Computed values

[HSE06] 4H-SiC (P63mc, #186), defect pair of a boron-on-carbon substitution and a gallium-on-silicon substitution, most favourable atomic arrangement for each defect charge (remark: not checked against measurements): change in defect formation energy at -1.5% volumetric strain under hydrostatic deformation, charge state 0 = 197 meV, change in defect formation energy at +1.5% volumetric strain under hydrostatic deformation, charge state 0 = -196 meV, formation energy at -2% (001) biaxial strain relative to the unstrained crystal, q = 0 = 327 meV, formation energy at +2% (001) biaxial strain relative to the unstrained crystal, q = 0 = -410 meV, E_form(ε = -1%) − E_form(ε = 0), uniaxial σ ∥ [100], q = 0, lowest-energy orientation = 18 meV, E_form(ε = +1%) − E_form(ε = 0), uniaxial σ ∥ [100], q = 0, lowest-energy orientation = -146 meV